Simulation summary

compound  symmetry  case  functional  remark  heat of formation [eV per atom]  measured
ZrMoWO8  Cc  -  r2SCAN  -  -2.63  -
Ti2TeSe6  C2/m  sheet, 1 layer  r2SCAN+D3(BJ)  -  -0.75  -
ReSTe  P-1  two-dimensional structure, 1-layer-thick film  r2SCAN+D3(BJ)  -  -0.35  -
padmaite (PdBiSe)  -  -  PBEsol  -  -0.40  -
Rb4Al5In  Imm2  -  MACE-MPA-0 (machine-learned potential)  -  0.07  -
NiSe  P4_2/mnm  -  LDA  doubtful: it includes the strain energy of another functional's geometry  -0.27  NiSe (phase not stated): formation enthalpy = -74.9 kJ/mol (298 K)
D019 WIr3  -  -  r2SCAN-L  doubtful: it includes the strain energy of another functional's geometry  -0.32  -
TaW6  I4/mmm  -  PET-OMAD-S (machine-learned potential)  -  -0.04  -
KGaH2  Cmcm  -  WC  doubtful: it includes the strain energy of another functional's geometry  -0.20  -
V3Nb2Cr2  C2/m  -  LDA  doubtful: it includes the strain energy of another functional's geometry  0.07  -
InAl3P3Sb  R3m  -  PBEsol  -  -0.32  -
Mg3RhZn8  R3m  -  PBEsol  -  -0.19  -
Ti2AgAl3  Cmmm  -  HSE06  doubtful: it includes the strain energy of another functional's geometry  -0.36  -
MgCdAgInS4  Cm  -  rVV10  doubtful: it includes the strain energy of another functional's geometry  -0.82  -
Pb4TeSO10  Cm  -  PBEsol  -  -1.23  -
Zr5GaCdIn  Ima2  -  TM  doubtful: it includes the strain energy of another functional's geometry  -0.34  -
InGa5Te3Se3  Cm  -  r2SCAN+D3(BJ)  -  -0.52  -
Mg5ZnGa4  P4/mmm  -  HSE06  doubtful: it includes the strain energy of another functional's geometry  -0.09  -
Ca4Tl4S4BrCl3  R3m  -  rev-vdW-DF2  -  -1.70  -
Te2As2S  R-3m  -  r2SCAN+D3(BJ)  -  -0.06  -
Sc2AlN3  C2/m  -  LDA  doubtful: it includes the strain energy of another functional's geometry  -2.24  -
Ca3YHf2As6  C2/m  -  r2SCAN+SOC  doubtful: it includes the strain energy of another functional's geometry  -1.41  -
YAgOSe  R-3m  -  SevenNet-l3i5 (machine-learned potential)  -  -1.88  -
Hf3TiNi4Ga2Bi2  C2  -  HSE06  -  -0.57  -